MnCo2Al (Fm-3m), +1.6% biaxial strain in the (001) plane, other dimensions held | DFT-HSE06 | theoretical E_gap: 0.00 eV
Pb5SnTe6 (C2/m), +2.25% biaxial strain in the (100) plane, other dimensions held | DFT (LDA) | theoretical E_gap: 0.48 eV
β-WB (Cmcm) | DFT-PBEsol | lowest zone-center optical phonon frequency (negative if imaginary): 157.1 cm^-1
BiRuTa (F4̄3m, no. 216) | PET-OMat-S (machine-learned potential) | longitudinal sound velocity vl (polycrystalline): 4.167 km/s | vt (polycrystal): 1.833 km/s | θD from elastic constants: 223.5 K
SOCl₂ (P2₁/m, no. 11) | SevenNet-l3i5+D3(BJ) (machine-learned potential) | bulk modulus B: 8 GPa
Cu3Au-type Pt₃Ge | DFT-HSE06 | lowest zone-center optical phonon frequency (negative if imaginary): 33.06 cm^-1
Sr6ZrO8 (Fm-3m), at 4 GPa | DD-RSH-CAM | theoretical E_gap: 6.99 eV
InHg₂AgSe₂S₂ (Cm, no. 8) | DFT-r2SCAN | lattice parameter a: 15.58 Å | b-axis length: 4.249 Å | lattice parameter c: 7.308 Å | calculated density: 6.510 g cm⁻³ | ⟨dNN⟩: 2.553 Å | ∠(a, c) of the conventional cell: 116.9 °